Simulation summary

Crystal	Space group	Case	Theory	Remark	Result
intermetallic MnFe<sub>3</sub>Ni<sub>2</sub>	#99	(110) face, 6.0 Å film	HSE12s	-	calculated bandgap 0.00 eV
Ni4GeSi	Pmn21	(100) surface, 7.5 Å film	BLYP	doubtful: it includes the strain energy of another functional's geometry	surface energy σ 0.82 J/m²
ordered Ga<sub>0.5</sub>Al<sub>0.5</sub>P<sub>0.25</sub>Sb<sub>0.75</sub>	#8	(010) face, 6.3 Å film	HSE06	-	calculated bandgap 0.59 eV
ordered MgS<sub>0.5</sub>Te<sub>0.5</sub>	#160	(11-20) face, 12.8 Å film	HSE06	-	CBM depth below vacuum 3.07 eV
thallium zirconium fluoride (Tl<sub>2</sub>ZrF<sub>6</sub>)	#164	In incorporated on the Tl sublattice, 1 in 6	HSE06	-	substitutional energy 0.47 eV
iron telluride (Fe<sub>2</sub>Te)	#164	2D sheet, 2 layers	HSE06+D3(BJ)	doubtful	WF 4.11 eV
PbGe<sub>2</sub>Br<sub>6</sub>	#12	2D sheet, 1 layer	rVV10	-	calculated minimum vertical band gap 2.651 eV
intermetallic LaIrSn<sub>3</sub>	#107	-	HSE06	-	N(E) within ~0.2 eV of E<sub>F</sub> 0.260 states/eV per atom
Sr2PdGa3	P-6m2	(11-20) surface, 6.5 Å film	HSE06	doubtful: it includes the strain energy of another functional's geometry	surface energy σ 0.87 J/m²
ordered PbSnS<sub>0.5</sub>Se<sub>1.5</sub>	#99	(110) face, 9.0 Å film	HSE06	-	ionization energy 4.37 eV
intermetallic SrZn<sub>2</sub>	-	(10-11)-oriented slab, about 14 Å thick, with Eu for the outermost Sr	PBEsol	-	mean nearest-neighbour distance 2.755 Å; height difference Δz between the highest and lowest atoms 11.42 Å; nearest-neighbour separation between a substitutional atom and the host film 3.061 Å
Li2Al2SeS3	C2	-	revTPSS	doubtful	direction-averaged hole mass m<sub>h</sub> (harmonic mean) 0.736 m_e
intermetallic Ni<sub>7</sub>Cu<sub>5</sub>	#25	-	r²SCAN	-	calculated bandgap 0.00 eV
wurtzite-derived Mg<sub>2</sub>SbN<sub>3</sub>	#36	(100) face, 10.3 Å film	vdW-DF3-opt2	-	ionization energy 5.14 eV
LaPdCuSn2	P4/nmm	(100) surface, 9.0 Å film	HSE06	-	calculated bandgap 0.00 eV
HgAg<sub>2</sub>Br<sub>2</sub>I<sub>2</sub>	#5	Cu incorporated on the Ag sublattice (site 1 of 2), 1 in 10	HISS	-	calculated widest DOS gap near the Fermi level E<sub>F</sub> 2.659 eV; calculated highest occupied to lowest unoccupied eigenvalue gap 2.659 eV
intermetallic Rh<sub>2</sub>Pt<sub>9</sub>Au	#123	Zn incorporated on the Rh sublattice, 1 in 4	r²SCAN	-	lattice parameter a 3.927 Å; lattice parameter c 11.85 Å; average bond length at the dopant site (12 nearest neighbors) 2.759 Å; relative change in volume per atom -0.163 %
scheelite-type LuVO4	I41/a	Ir substituting for V, 1 in 4	r²SCAN	-	lattice parameter c 10.86 Å; average bond length at the dopant site (4 nearest neighbors) 1.901 Å; relative change in volume per atom 0.572 %
zirconium titanium germanide (ZrTiGe)	#139	(001) face, 22.3 Å film	r2SCAN+SOC	-	surface energy σ 1.72 J/m²
ordered W<sub>0.5</sub>Mo<sub>0.5</sub>STe	#6	neutral W vacancy (site 1 of 2), 24-atom cell, from the pure elements	LDA	doubtful: it includes the strain energy of another functional's geometry	ΔE<sub>f</sub> 3.34 eV
Ba2SrPd	Immm	-	r2SCAN+SOC	-	N(E) within ~0.4 eV of E<sub>F</sub> 0.747 states/eV per atom
intermetallic MgCd<sub>2</sub>Cu	#69	-	MS0	-	calculated bandgap 0.00 eV
Sn<sub>3</sub>HgSbP	#11	-	r²SCAN	-	calculated bandgap 0.00 eV
B2 AlPd	-	Cu incorporated on the Al sublattice, 1 in 16	AM05	-	N(E) within ~0.4 eV of E<sub>F</sub> 0.324 states/eV per atom